Relaxed structures from a DFT study of an O vacancy near the interface of amorphous SiO2 on β-Ga2O3(-201)

They can include metastable forms and reference structures, such as a clean host or a free molecule. Learned potentials proposed many of the starting structures, and made any amorphous part.

A periodic cell (Ga120O311Si66, charge +2), relaxed in HSE06:
497
Lattice="10.9108 10.5813 0 -10.2616 10.5813 0 0 0 27.0751" pbc="T T T"
Ga -6.486 6.854 0.3
Ga 4.098 6.831 0.385
Ga -2.271 11.186 0.377
Ga 8.323 11.189 0.363
Ga -0.329 2.906 0.646
Ga 1.749 4.772 0.697
Ga 0.012 13.486 0.655
Ga 2.091 15.359 0.696
O -0.806 1.124 0.838
O -0.49 11.711 0.841
O 3.841 15.764 0.835
O 3.496 5.169 0.904
O -4.766 7.186 0.909
O -2.539 9.409 0.9
O 8.049 9.415 0.902
O 5.822 7.189 0.952
O -1.291 17.103 1.02
O 1.421 3.036 1.113
O -1.613 6.556 1.052
O -8.184 10.912 1.212
O 2.369 10.937 1.229
O 1.751 13.635 1.15
Ga -4.208 8.848 1.318
O 0.173 8.905 1.265
Ga 6.381 8.858 1.333
O 0.492 19.483 1.261
O -7.549 8.014 1.385
O 3.024 8.017 1.404
O -3.321 12.23 1.418
O 7.267 12.231 1.404
O -4.292 4.487 1.471
O -5.445 10.119 1.535
O 5.129 10.123 1.516
O -6.146 12.969 1.491
O 4.436 12.977 1.491
O -3.971 15.069 1.482
O -1.519 3.872 1.581
O -1.186 14.446 1.589
O 0.828 5.992 1.692
O 1.161 16.577 1.688
Ga -5.705 14.671 2.233
Ga 4.882 14.686 2.215
Ga -4.007 6.117 2.333
Ga -1.553 8.475 2.269
Ga -10.11 10.675 2.272
Ga 0.473 10.681 2.276
Ga -4.946 11.802 2.337
Ga 5.643 11.808 2.323
Ga -2.82 13.824 2.294
Ga 7.763 13.822 2.296
Ga -1.228 19.077 2.289
Ga 1.464 7.561 2.436
Ga -7.062 9.62 2.414
Ga 3.519 9.628 2.413
Ga -7.789 12.686 2.404
Ga 2.798 12.696 2.424
Ga -3.679 16.694 2.351
Ga 1.808 18.143 2.421
Ga -0.899 5.472 2.53
Ga -0.57 16.062 2.519
O -3.386 8.017 2.973
O 7.208 8.029 2.989
O 0.785 1.537 3.307
O -8.884 9.324 3.328
O 1.702 9.327 3.331
O -1.064 10.071 3.258
O 9.528 10.079 3.269
O 1.103 12.122 3.32
O 2.975 3.679 3.414
O -5.512 5.693 3.384
O 5.079 5.69 3.408
O -0.541 7.304 3.411
O 3.305 14.281 3.407
O -0.231 17.884 3.411
O -2.629 5.344 3.454
O -6.783 11.332 3.462
O 3.802 11.333 3.461
O -4.479 13.463 3.462
O 6.111 13.461 3.456
O -2.3 15.927 3.455
O -3.902 10.698 3.647
O 6.687 10.701 3.636
O -2.057 2.291 3.661
O 0.125 4.389 3.734
O -6.054 8.551 3.68
O 4.534 8.559 3.679
O -1.74 12.879 3.667
O 0.449 14.987 3.741
O 2.311 6.546 3.795
O 2.639 17.134 3.792
Ga -0.36 2.691 4.196
Ga 1.837 4.826 4.222
Ga -4.395 9.057 4.246
Ga -2.231 11.2 4.157
Ga 8.354 11.202 4.173
Ga -0.041 13.288 4.188
Ga 2.163 15.418 4.228
Ga -6.546 6.884 4.256
Ga 4.037 6.892 4.25
Ga 6.191 9.067 4.254
Ga -9.035 9.42 5.221
Ga 1.549 9.424 5.213
Ga -2.801 5.215 5.29
Ga -0.644 7.312 5.27
Ga -6.838 11.514 5.301
Ga 3.754 11.512 5.301
Ga -4.655 13.66 5.263
Ga 5.935 13.652 5.261
Ga -2.475 15.809 5.289
Ga -0.317 17.902 5.278
O -7.365 9.84 5.848
O -3.294 3.547 5.869
O -1.116 5.65 5.895
O 1.025 7.78 5.855
O 3.215 9.843 5.853
O -5.161 11.994 5.884
O 5.429 11.985 5.88
O -2.975 14.146 5.88
O -0.795 16.24 5.905
O 1.356 18.355 5.858
O -3.993 6.401 6.026
O 6.604 6.411 6.044
O -1.847 8.499 5.99
O 8.746 8.508 6.011
O -10.19 10.609 6.034
O 0.392 10.612 6.018
O -2.36 11.298 6.043
O -0.481 2.8 6.075
O 1.681 4.909 6.089
O -6.726 7.025 6.103
O 3.858 7.033 6.098
O -4.556 9.16 6.073
O 6.028 9.167 6.08
O 8.227 11.289 6.058
O -7.985 12.711 6.103
O 2.6 12.714 6.081
O -0.158 13.395 6.068
O -5.799 14.827 6.102
O 4.782 14.824 6.083
O 2.014 15.496 6.098
Ga 2.083 6.668 7.046
Ga -1.187 10.03 7.003
Ga 9.406 10.036 7.038
Ga 0.708 1.554 7.084
Ga -2.277 2.452 7.076
Ga 2.901 3.664 7.099
Ga -0.073 4.538 7.1
Ga -5.521 5.783 7.085
Ga 5.065 5.798 7.08
Ga -3.379 7.91 7.076
Ga 7.216 7.932 7.092
Ga -6.345 8.798 7.105
Ga 4.237 8.803 7.103
Ga -4.155 10.937 7.107
Ga 6.429 10.939 7.128
Ga 1.04 12.137 7.056
Ga -1.942 13.041 7.053
Ga 3.24 14.244 7.094
Ga 0.263 15.131 7.096
Ga 2.417 17.251 7.076
O -1.087 1.212 8.103
O 3.265 5.412 8.079
O 0.551 6.083 8.125
O -5.131 7.553 8.084
O 5.452 7.563 8.079
O -7.893 8.203 8.104
O 2.683 8.193 8.107
O -2.953 9.673 8.055
O 7.612 9.669 8.095
O -5.722 10.358 8.1
O 4.854 10.353 8.114
O -0.753 11.804 8.071
O 1.447 13.888 8.136
O 3.614 15.993 8.107
O 0.872 16.664 8.129
O 1.107 3.313 8.158
O -1.632 3.95 8.157
O -3.466 12.46 8.17
O 7.105 12.453 8.172
O -1.295 14.527 8.173
O -4.488 4.72 8.328
O -2.341 6.813 8.293
O -0.19 8.966 8.262
O -8.552 11.075 8.341
O 2.016 11.082 8.342
O -2.004 17.422 8.319
O 0.154 19.537 8.279
O -6.331 13.211 8.403
O 4.245 13.193 8.384
O -4.16 15.335 8.352
Ga -0.648 7.277 8.799
Ga 1.51 9.392 8.833
Ga -0.305 17.859 8.841
Ga -2.806 5.141 8.904
Ga -9.06 9.391 8.856
Ga -4.642 13.659 8.926
Ga -2.462 15.744 8.879
Ga -6.868 11.527 8.956
Ga 3.706 11.523 8.969
Ga 5.927 13.641 8.958
Ga -1.236 1.303 9.942
Ga 3.038 5.534 9.891
Ga -5.302 7.672 9.935
Ga 5.25 7.724 9.916
Ga -3.12 9.777 9.9
Ga -0.898 11.928 9.888
Ga 3.502 16.102 9.948
Ga 0.938 3.406 10.025
Ga 7.431 9.782 9.958
Ga 1.357 13.982 9.986
O 4.727 6.027 10.395
O -3.583 8.082 10.403
O 9.144 10.217 10.434
O -1.45 10.299 10.448
O -5.735 5.976 10.474
O 6.969 8.063 10.459
O 0.412 1.755 10.592
O 2.619 3.888 10.608
O 0.703 12.4 10.616
O 2.995 14.472 10.612
O -0.782 7.322 10.661
O -6.375 8.918 10.684
O 4.163 8.953 10.656
O 1.302 9.416 10.679
O -4.3 10.89 10.723
O 2.422 17.371 10.736
O -0.421 17.86 10.716
O 1.652 19.995 10.701
O -2.932 5.183 10.788
O 2.006 6.734 10.811
O 6.307 10.907 10.838
O -7.096 11.721 10.781
O 3.456 11.745 10.787
O 5.95 13.798 10.824
O -4.563 13.857 10.829
O -2.538 15.775 10.782
O -0.275 4.553 10.876
O 0.211 15.197 10.863
O 8.645 12.833 11.287
O -1.974 12.917 11.272
Ga -2.614 7.031 11.607
Ga -0.355 9.179 11.613
Ga -4.665 15.581 11.641
Ga 0.921 16.8 11.648
Ga -0.041 19.731 11.619
Ga 0.402 6.169 11.652
Ga -7.859 8.373 11.733
Ga 2.672 8.404 11.704
Ga -2.298 17.58 11.668
Ga -3.831 12.296 11.809
Ga -1.307 14.75 11.824
Ga 6.095 15.498 11.789
Ga -5.924 10.427 11.941
Ga -8.783 11.253 11.888
Ga 1.828 11.306 11.916
Ga -1.817 4.101 11.982
Ga 4.674 10.432 11.965
Ga 6.755 12.394 11.965
Ga -6.736 13.341 11.991
Ga 3.899 13.373 11.998
O 8.656 8.591 12.502
O -1.926 8.654 12.451
O 6.328 6.358 12.628
O -4.199 6.473 12.643
O 10.704 10.727 12.645
O -7.632 10.003 12.683
O 2.937 10.012 12.68
O 0.135 10.762 12.658
O -5.439 12.18 12.721
O 4.179 4.413 12.813
O 0.722 7.835 12.828
O 5.094 12.145 12.78
O 4.553 14.989 12.821
O 1.035 18.441 12.835
O 1.946 2.272 12.921
O 1.317 5.097 12.937
O -1.599 5.948 12.92
O 3.665 7.309 12.931
Ga -1.128 12.006 12.877
O 2.254 12.914 12.922
O -6.916 7.284 13.001
Ga 9.446 11.962 12.958
O 1.763 15.759 13.002
O -1.401 16.42 13.063
O 5.696 9.303 13.179
O -4.859 9.381 13.174
O 7.322 14.258 13.164
Ga 2.968 5.723 13.255
O -2.775 11.36 13.312
O -0.606 13.725 13.288
O -0.882 3.076 13.358
O 7.807 11.28 13.357
Ga -3.084 9.518 13.533
Ga 7.463 9.472 13.535
Ga 3.459 16.253 13.564
Ga -5.184 7.643 13.717
Ga 5.38 7.567 13.736
Ga 1.161 14.144 13.709
Ga 0.863 3.485 13.76
Si -2.145 6.568 14.408
Si 0.626 7.791 14.462
O 7.349 7.751 14.525
O -3.152 7.86 14.531
Si -1.827 17.117 14.524
Si 0.903 18.488 14.466
Si -3.591 3.865 14.818
O 1.753 6.712 14.98
O -0.755 7.161 15.024
O 0.899 9.292 14.98
O 1.216 19.982 14.954
O -2.778 5.25 15.14
O 1.998 17.456 15.057
O -0.472 17.846 15.054
O 4.781 7.214 15.405
O -5.75 7.259 15.397
O 1.041 14.795 15.416
O 0.987 4.106 15.457
O 7.982 13.132 15.516
O 5.828 14.547 15.485
O -2.321 15.879 15.531
O 9.639 11.037 15.619
O 3.473 15.716 15.597
O -0.998 10.94 15.667
O -2.566 13.17 15.811
Si 1.849 16.079 15.91
Si 1.577 5.463 16.058
Si 0.516 10.386 16.096
Si -10.048 10.489 16.09
O 3.162 5.232 16.326
O 1.474 11.693 16.271
O -9.041 11.762 16.277
Si -3.013 14.648 16.286
O -4.609 14.745 16.31
Si 8.449 11.863 16.393
O 3.536 13.364 16.386
Si 4.501 14.655 16.378
Si -2.134 11.746 16.504
O -6.865 13.333 16.72
Si -5.757 8.011 16.779
Si 4.833 8.015 16.759
O 3.884 9.352 16.835
O -6.703 9.35 16.883
O -3.416 10.883 16.949
O 7.221 10.905 16.86
Si 4.151 4.146 16.969
O 6.367 8.471 17.106
O -4.235 8.447 17.192
O 0.69 6.004 17.272
Si 2.446 12.561 17.267
Si -8.133 12.561 17.386
O 1.321 16.497 17.351
O 0.879 20.209 17.441
O 0.517 9.552 17.457
O 9.208 12.332 17.724
O -1.355 12.201 17.844
O 4.776 15.124 17.904
O -6.381 7.096 17.979
O 4.261 7.157 18.033
Si 6.757 9.778 17.966
O -2.43 14.661 17.972
Si -3.879 9.745 18.063
O -2.477 4.181 18.21
O 3.356 11.628 18.186
Si 3.812 10.101 18.282
O -7.384 11.527 18.346
O 1.601 13.497 18.3
O 1.273 2.946 18.362
Si -6.829 10.033 18.359
O 4.391 4.56 18.525
O -1.094 16.763 18.607
Si 0.084 6.305 18.737
Si 0.544 16.813 18.723
O -4.172 6.097 18.83
O -1.529 6.497 18.792
O 5.373 10.125 18.79
Si 5.145 16.447 18.808
O -3.805 16.777 18.833
Si -2.16 2.753 18.885
O -5.266 10.098 18.873
Si -1.872 13.27 18.895
Si 1.282 19.796 18.946
Si 4.83 6.048 19.029
Si 1.003 9.2 18.957
O 7.991 9.48 18.984
Si -2.734 5.478 19.147
O -2.627 9.526 19.068
O 2.59 9.45 19.15
Si -2.431 16.044 19.079
O -8.03 9.298 19.194
O 0.905 18.261 19.24
O 0.752 7.652 19.285
O -3.238 12.834 19.604
O 7.366 12.81 19.551
Si 0.585 3.473 19.744
O 0.495 5.078 19.68
O -0.598 13.665 19.748
Si 0.987 14.062 19.694
O 1.025 15.674 19.738
O -0.038 10.089 19.843
O 0.257 20.694 19.833
O -0.897 2.838 19.884
Si -1.583 9.802 20.286
Si 8.969 9.795 20.25
O 4.565 16.42 20.315
O 4.351 6.28 20.534
O -2.439 15.396 20.527
O -2.745 4.966 20.676
Si 7.207 12.142 21.03
O 1.678 13.578 21.04
O 1.377 3.147 21.086
O 8.348 11.018 21.07
O -2.118 11.1 21.078
Si -3.333 12.143 21.102
O 5.74 11.495 21.227
O -1.503 8.573 21.324
O -4.76 11.448 21.322
O -1.185 19.149 21.302
O -7.276 10.319 21.703
O 3.272 10.265 21.745
Si 4.66 16.131 21.928
Si -3.342 4.327 22.044
Si -3.006 14.946 22.011
Si 4.385 5.703 22.057
O -6.711 12.928 22.107
O -2.971 13.335 22.125
O 7.603 13.291 22.086
O -4.544 15.368 22.149
Si -6.149 11.435 22.166
Si 4.43 11.371 22.168
O 3.797 12.835 22.245
O 5.999 15.264 22.166
Si 2.35 3.386 22.343
Si 2.6 13.886 22.344
O 3.292 15.341 22.316
O 3.041 4.849 22.351
O 1.197 19.416 22.49
O 0.858 8.785 22.585
Si -0.441 19.286 22.748
Si -0.79 8.642 22.786
Si -8.437 9.818 22.788
O -6.119 6.839 22.9
Si 2.145 9.766 22.861
O 4.521 6.918 23.092
O -2.008 15.621 23.058
O -2.377 4.888 23.199
O -9.075 11.214 23.253
O 1.502 11.152 23.348
O -1.369 9.982 23.503
O 9.292 10.06 23.474
O -1.3 7.316 23.556
O -0.933 17.985 23.576
O 1.52 3.117 23.732
O 4.939 11.012 23.654
O -5.782 11.156 23.711
O 1.698 13.679 23.695
O -7.559 9.217 23.995
O 3.07 9.187 24.047
Si -2.354 6.206 24.135
Si -1.973 16.853 24.117
O -3.887 6.639 24.244
O 6.767 6.706 24.326
Si -5.396 7.188 24.344
Si 0.957 1.738 24.386
Si 1.171 12.311 24.395
Si 5.247 7.197 24.534
O -5.081 8.78 24.527
Si -6.209 9.899 24.617
Si 4.39 9.912 24.685
O -0.414 12.185 24.687
O -0.616 1.621 24.757
O 5.49 8.773 24.872
Si -1.313 10.817 24.884
Si 9.342 10.857 24.881
O -1.484 16.333 25.544
O -1.888 5.813 25.612
O -6.319 6.734 25.571
O 8.027 11.345 25.645
O 4.313 6.605 25.681
O -2.623 11.289 25.664
O -8.537 11.989 25.786
O 1.873 12.055 25.847
O -0.665 9.72 25.904
O 9.916 9.704 25.89
O -6.499 10.407 26.126
O 4.019 10.611 26.096
O 0.22 7.249 26.3
O -8.8 9.373 26.326
O 1.791 9.405 26.335
O 0.549 17.816 26.298
O 0.117 4.651 26.712
Si 0.362 8.797 26.691
Si -7.993 10.728 26.661
Si 2.526 10.806 26.669
O 0.464 15.21 26.715
Si -0.463 16.61 26.746
Si 0.678 19.366 26.685
Si -0.805 6.055 26.763

A periodic cell (Ga120O311Si66, charge +1, net moment 1 μB), relaxed in HSE06:
497
Lattice="10.9108 10.5813 0 -10.2616 10.5813 0 0 0 27.0751" pbc="T T T"
Ga -6.489 6.854 0.307
Ga 4.101 6.833 0.393
Ga -2.267 11.179 0.375
Ga 8.32 11.19 0.37
Ga -0.332 2.906 0.648
Ga 1.751 4.77 0.693
Ga 0.016 13.482 0.658
Ga 2.093 15.356 0.704
O -0.808 1.125 0.839
O -0.486 11.706 0.838
O 3.843 15.761 0.838
O 3.498 5.166 0.893
O -4.768 7.182 0.91
O -2.538 9.402 0.893
O 8.047 9.416 0.905
O 5.828 7.192 0.953
O -1.289 17.104 1.022
O 1.42 3.034 1.103
O -1.609 6.561 1.052
O -8.186 10.91 1.212
O 2.369 10.937 1.233
O 1.753 13.632 1.155
Ga -4.207 8.843 1.32
O 0.178 8.902 1.26
Ga 6.38 8.86 1.346
O 0.492 19.485 1.263
O -7.555 8.011 1.388
O 3.025 8.019 1.403
O -3.322 12.226 1.404
O 7.262 12.233 1.407
O -4.294 4.486 1.476
O -5.448 10.111 1.529
O 5.127 10.126 1.52
O -6.146 12.962 1.478
O 4.433 12.975 1.501
O -3.967 15.064 1.469
O -1.525 3.876 1.573
O -1.187 14.447 1.578
O 0.828 5.992 1.682
O 1.158 16.578 1.685
Ga -5.702 14.665 2.221
Ga 4.881 14.683 2.226
Ga -4.01 6.115 2.339
Ga -1.55 8.465 2.261
Ga -10.111 10.673 2.275
Ga 0.476 10.677 2.278
Ga -4.946 11.796 2.328
Ga 5.641 11.808 2.336
Ga -2.819 13.817 2.286
Ga 7.762 13.823 2.302
Ga -3.673 16.688 2.342
Ga -1.228 19.077 2.292
Ga 1.464 7.559 2.435
Ga -7.062 9.614 2.418
Ga 3.52 9.628 2.421
Ga -7.789 12.68 2.395
Ga 2.797 12.695 2.437
Ga 1.803 18.14 2.432
Ga -0.9 5.471 2.53
Ga -0.569 16.059 2.522
O -3.384 8.009 2.969
O 7.212 8.029 2.991
O -1.061 10.062 3.247
O 0.785 1.537 3.299
O -8.885 9.322 3.331
O 1.706 9.324 3.331
O 9.526 10.08 3.267
O 1.103 12.118 3.322
O 2.976 3.675 3.396
O -5.514 5.691 3.389
O 5.079 5.685 3.389
O -0.536 7.298 3.406
O -4.477 13.453 3.445
O 3.303 14.279 3.416
O -2.298 15.924 3.447
O -0.226 17.885 3.411
O -2.628 5.34 3.455
O -6.782 11.326 3.452
O 3.8 11.332 3.474
O 6.109 13.461 3.464
O -3.895 10.687 3.629
O 6.689 10.696 3.637
O -1.733 12.866 3.648
O -2.055 2.288 3.654
O 0.128 4.383 3.721
O -6.049 8.542 3.675
O 4.543 8.553 3.672
O 0.451 14.977 3.733
O 2.319 6.539 3.781
O 2.639 17.125 3.792
Ga -0.359 2.688 4.197
Ga 1.84 4.821 4.21
Ga 4.043 6.887 4.241
Ga -4.391 9.051 4.244
Ga -2.226 11.19 4.15
Ga 8.354 11.202 4.178
Ga -0.042 13.281 4.195
Ga 2.159 15.413 4.243
Ga -6.548 6.881 4.264
Ga 6.196 9.062 4.264
Ga -9.043 9.418 5.227
Ga 1.552 9.422 5.217
Ga -4.649 13.647 5.248
Ga -2.801 5.214 5.295
Ga -0.643 7.311 5.269
Ga -6.842 11.505 5.293
Ga 3.746 11.512 5.319
Ga 5.926 13.656 5.271
Ga -2.473 15.807 5.286
Ga -0.324 17.907 5.283
O 1.034 7.769 5.837
O -7.366 9.831 5.839
O -3.297 3.547 5.868
O -1.111 5.645 5.889
O 3.22 9.833 5.856
O -5.161 11.98 5.858
O 5.426 11.985 5.882
O -2.968 14.135 5.851
O -0.791 16.237 5.891
O 1.354 18.35 5.856
O -3.996 6.399 6.025
O 6.603 6.423 6.014
O -1.85 8.494 5.978
O 8.737 8.521 5.994
O -10.201 10.611 6.025
O 0.396 10.611 6.01
O -2.351 11.283 6.026
O -0.488 2.8 6.069
O 1.68 4.904 6.074
O -6.734 7.021 6.106
O 3.861 7.029 6.085
O -4.556 9.153 6.067
O 6.024 9.17 6.084
O 8.223 11.297 6.057
O -8.002 12.704 6.07
O 2.593 12.712 6.103
O -0.159 13.389 6.068
O -5.803 14.823 6.058
O 4.771 14.824 6.094
O 2.005 15.493 6.108
Ga 5.073 5.794 7.048
Ga 2.086 6.663 7.032
Ga -1.183 10.025 7.002
Ga 9.397 10.039 7.042
Ga -1.939 13.034 7.048
Ga 0.699 1.554 7.081
Ga -2.282 2.453 7.08
Ga 2.901 3.651 7.059
Ga -0.072 4.534 7.101
Ga -5.527 5.783 7.094
Ga -3.377 7.908 7.08
Ga 7.212 7.937 7.092
Ga -6.351 8.793 7.107
Ga 4.242 8.798 7.117
Ga -4.153 10.921 7.092
Ga 6.423 10.944 7.136
Ga 1.03 12.133 7.08
Ga 3.224 14.247 7.12
Ga 0.252 15.131 7.108
Ga 2.406 17.249 7.088
O 3.279 5.4 8.041
O -2.951 9.659 8.05
O -1.091 1.216 8.103
O 1.101 3.307 8.143
O 0.568 6.074 8.128
O -5.135 7.547 8.078
O 5.452 7.555 8.081
O -7.9 8.202 8.105
O 2.693 8.165 8.109
O 7.612 9.681 8.09
O -5.724 10.354 8.086
O 4.85 10.357 8.118
O -0.747 11.789 8.068
O -3.472 12.444 8.111
O -1.313 14.537 8.147
O 3.601 15.994 8.117
O 0.861 16.666 8.139
O -1.634 3.951 8.154
O -0.165 8.936 8.22
O 7.099 12.46 8.172
O 1.422 13.894 8.163
O -4.487 4.721 8.33
O -2.329 6.802 8.282
O -8.554 11.067 8.32
O 2.023 11.056 8.341
O -6.341 13.2 8.347
O -4.16 15.322 8.291
O -1.998 17.427 8.283
O 0.153 19.534 8.265
O 4.241 13.194 8.391
Ga -0.64 7.267 8.8
Ga 1.52 9.368 8.833
Ga -2.805 5.14 8.911
Ga -9.067 9.392 8.861
Ga -6.871 11.526 8.938
Ga -4.642 13.64 8.868
Ga -2.476 15.757 8.862
Ga -0.315 17.866 8.855
Ga 3.7 11.525 8.982
Ga 5.922 13.644 8.966
Ga 3.117 5.464 9.842
Ga -5.314 7.662 9.932
Ga 5.261 7.694 9.937
Ga -3.101 9.755 9.91
Ga -0.864 11.865 9.904
Ga -1.232 1.303 9.95
Ga 0.926 3.403 10.016
Ga 7.431 9.796 9.96
Ga 1.282 14.007 10.033
Ga 3.461 16.102 9.963
O 4.775 5.983 10.415
O -3.585 8.05 10.377
O 6.978 8.08 10.432
O -1.386 10.192 10.378
O 9.152 10.215 10.418
O -5.762 5.968 10.466
O 0.423 1.745 10.575
O 2.614 3.859 10.578
O 0.763 12.346 10.585
O 2.951 14.472 10.621
O -0.758 7.283 10.659
O -6.388 8.903 10.674
O 4.177 8.936 10.672
O 1.323 9.285 10.667
O -4.571 13.793 10.727
O -2.585 15.845 10.739
O -0.433 17.874 10.721
O 1.646 19.992 10.699
O -2.934 5.174 10.791
O -4.256 10.864 10.758
O 6.318 10.922 10.849
O -7.084 11.708 10.758
O 3.487 11.746 10.797
O 5.948 13.8 10.828
O 2.374 17.35 10.767
O -0.284 4.534 10.883
O 2.127 6.555 10.991
O 0.106 15.153 10.96
O -1.922 12.798 11.227
O 8.651 12.828 11.3
Ga -2.63 7.018 11.604
Ga -0.34 9.142 11.624
Ga -4.482 15.509 11.635
Ga -0.044 19.734 11.626
Ga 0.347 6.144 11.719
Ga -7.875 8.367 11.734
Ga 0.852 16.769 11.683
Ga -2.315 17.616 11.682
Ga 2.694 8.441 11.754
Ga -3.801 12.335 11.816
Ga 6.082 15.5 11.776
Ga -5.901 10.416 11.928
Ga -8.772 11.262 11.893
Ga 1.83 11.35 11.946
Ga -1.816 4.08 11.997
Ga 4.687 10.448 11.972
Ga 6.765 12.402 11.988
Ga -6.692 13.311 11.95
Ga 3.899 13.379 11.997
Ga -1.49 14.715 11.959
O -1.944 8.634 12.431
O 8.636 8.634 12.495
O 6.314 6.427 12.618
O -4.21 6.46 12.639
O 0.139 10.742 12.62
O 10.711 10.734 12.643
O 4.223 4.392 12.673
Ga 2.975 5.707 12.717
O -7.625 10.002 12.669
O 2.938 10.057 12.687
O -5.425 12.154 12.706
O 0.707 7.834 12.846
O 5.102 12.161 12.794
O 4.549 14.992 12.816
O 1.021 18.455 12.85
O 1.967 2.285 12.897
O -1.595 5.943 12.92
Ga -1.134 11.978 12.901
O 2.268 12.932 12.942
O 1.289 5.123 13.004
O -6.92 7.281 13.001
O 3.613 7.343 13.002
Ga 9.458 11.962 12.992
O 1.746 15.759 13.028
O -1.383 16.5 13.087
O 5.675 9.317 13.2
O -4.868 9.361 13.164
O 7.334 14.252 13.171
O -0.853 3.072 13.375
O -2.765 11.326 13.363
O 7.81 11.292 13.38
O -0.592 13.665 13.356
Ga -3.093 9.508 13.526
Ga 7.442 9.482 13.559
Ga 3.445 16.252 13.551
Ga -5.189 7.635 13.724
Ga 5.335 7.566 13.749
Ga 1.145 14.143 13.735
Ga 0.906 3.49 13.789
Si -2.154 6.578 14.406
O -3.187 7.848 14.519
Si 0.615 7.819 14.492
Si -1.821 17.177 14.549
Si 0.909 18.518 14.482
O 7.358 7.806 14.561
Si -3.586 3.872 14.822
O -0.796 7.215 15.021
O 0.865 9.349 14.955
O 1.241 20.012 14.967
O -2.777 5.257 15.139
O 1.701 6.805 15.105
O 2.002 17.48 15.067
O -0.464 17.899 15.095
O 4.819 7.22 15.444
O -5.764 7.275 15.41
O 1.049 14.813 15.444
O 1.037 4.106 15.482
O 7.989 13.15 15.533
O 5.831 14.559 15.485
O 9.657 11.067 15.629
O 3.478 15.733 15.596
O -2.311 15.931 15.553
O -1.002 10.985 15.677
O -2.589 13.211 15.826
Si 1.856 16.102 15.917
Si 1.572 5.5 16.073
Si 0.508 10.422 16.091
Si -10.027 10.522 16.099
O 1.235 1.217 16.283
O 1.474 11.724 16.274
Si -3.026 14.697 16.279
O -4.618 14.81 16.318
Si 8.463 11.884 16.406
O 3.545 13.381 16.394
Si 4.504 14.675 16.376
O 3.133 5.3 16.459
Si -2.146 11.787 16.5
O -6.848 13.381 16.748
Si -5.764 8.034 16.787
Si 4.851 8.036 16.78
O 3.903 9.377 16.841
O -6.708 9.374 16.892
O 7.235 10.932 16.879
Si 4.151 4.205 17.004
O -3.421 10.912 16.952
O 6.383 8.499 17.133
O -4.24 8.472 17.196
O 0.609 5.938 17.29
Si 2.447 12.584 17.27
O 0.525 9.578 17.448
Si -8.124 12.608 17.392
O 1.347 16.526 17.366
O 0.889 20.249 17.455
O -1.689 1.776 17.738
O -1.367 12.234 17.845
O 4.78 15.149 17.904
O -6.382 7.123 17.996
Si 6.763 9.808 17.984
O -2.438 14.7 17.982
O 4.285 7.205 18.076
Si -3.88 9.773 18.061
O -2.481 4.201 18.233
O 3.352 11.649 18.193
Si 3.817 10.124 18.285
O -7.382 11.559 18.348
O 1.609 13.524 18.308
O 1.274 2.972 18.385
Si -6.827 10.067 18.363
O 4.447 4.588 18.564
O -1.075 16.785 18.623
Si 0.562 16.839 18.732
O -4.176 6.119 18.846
Si 0.073 6.306 18.751
O -1.539 6.519 18.846
O 5.377 10.162 18.802
Si 5.142 16.467 18.814
Si -2.153 2.772 18.901
Si 1.009 9.21 18.942
O -5.264 10.129 18.876
Si -1.879 13.308 18.892
O -3.78 16.836 18.877
O 7.997 9.512 19.004
Si 1.291 19.826 18.956
Si 4.855 6.086 19.057
O -2.629 9.547 19.067
O 2.593 9.469 19.149
Si -2.418 16.073 19.091
Si -2.743 5.497 19.172
O -8.023 9.332 19.209
O 0.918 18.29 19.249
O 0.763 7.66 19.259
O 7.377 12.817 19.567
O -3.236 12.861 19.614
O 0.491 5.104 19.731
O -0.598 13.698 19.743
Si 0.987 14.087 19.695
O 1.04 15.699 19.75
Si 0.588 3.498 19.764
O -0.033 10.093 19.837
O -0.895 2.86 19.905
O 0.265 20.717 19.852
Si -1.578 9.816 20.279
Si 8.978 9.815 20.267
O 4.564 16.425 20.324
O -2.429 15.414 20.538
O 4.361 6.31 20.561
O -2.768 4.974 20.697
Si 7.21 12.15 21.044
O 1.667 13.593 21.047
O 1.383 3.157 21.104
O 8.354 11.03 21.099
O -2.107 11.115 21.076
Si -3.321 12.161 21.104
O 5.743 11.503 21.237
O -1.503 8.588 21.32
O -4.747 11.464 21.332
O -1.176 19.161 21.312
O -7.264 10.335 21.711
O 3.273 10.273 21.749
Si 4.653 16.14 21.937
Si -2.996 14.959 22.016
Si -3.355 4.332 22.064
Si 4.395 5.716 22.072
O -6.7 12.942 22.124
O -2.958 13.348 22.134
O 7.593 13.297 22.107
Si 4.428 11.382 22.171
Si -6.136 11.45 22.175
O 3.792 12.846 22.24
O 5.986 15.267 22.192
O -4.535 15.379 22.164
Si 2.594 13.896 22.346
O 3.284 15.352 22.325
Si 2.359 3.399 22.356
O 3.051 4.862 22.369
O 1.209 19.426 22.496
O 0.86 8.79 22.588
Si -0.791 8.649 22.781
Si -8.429 9.832 22.791
Si -0.429 19.295 22.755
O -6.124 6.85 22.906
Si 2.146 9.771 22.863
O 4.532 6.93 23.109
O -2 15.632 23.067
O -2.383 4.89 23.215
O -9.073 11.227 23.254
O 1.503 11.157 23.353
O -1.368 9.988 23.501
O 9.304 10.068 23.482
O -1.304 7.323 23.551
O -0.917 17.993 23.584
O 1.529 3.128 23.746
O 4.932 11.029 23.66
O -5.769 11.165 23.72
O 1.698 13.684 23.701
O -7.553 9.233 23.999
O 3.074 9.194 24.049
Si -2.356 6.215 24.14
Si -1.962 16.864 24.125
O -3.89 6.646 24.248
O 6.782 6.728 24.338
Si -5.398 7.195 24.35
Si 0.963 1.746 24.392
Si 1.172 12.316 24.4
Si 5.26 7.213 24.545
O -5.078 8.786 24.533
Si -6.202 9.909 24.622
Si 4.39 9.923 24.688
O -0.413 12.188 24.691
O -0.61 1.628 24.766
O 5.496 8.791 24.876
Si -1.31 10.819 24.883
Si 9.35 10.863 24.89
O -1.475 16.335 25.549
O -1.887 5.828 25.616
O -6.322 6.74 25.576
O 4.325 6.618 25.689
O -2.621 11.286 25.662
O 8.033 11.35 25.651
O -8.531 11.989 25.788
O -0.662 9.718 25.9
O 9.921 9.708 25.896
O 1.873 12.061 25.852
O -6.493 10.413 26.131
O 4.019 10.62 26.1
O 0.227 7.25 26.296
O -8.795 9.373 26.326
O 1.795 9.41 26.333
O 0.555 17.818 26.301
O 0.116 4.652 26.708
Si 0.367 8.798 26.688
Si -7.989 10.729 26.663
Si 2.526 10.811 26.675
O 0.472 15.209 26.715
Si 0.683 19.367 26.689
Si -0.799 6.059 26.764
Si -0.454 16.61 26.753
